Computed values

With TPSS, we obtain for Zr3VCo2 (Fmm2) (remark: doubtful: it includes the strain energy of another functional's geometry) an energy of mixing from V2Co and Zr2Co in the I4/mcm structure of 87.73 meV/atom.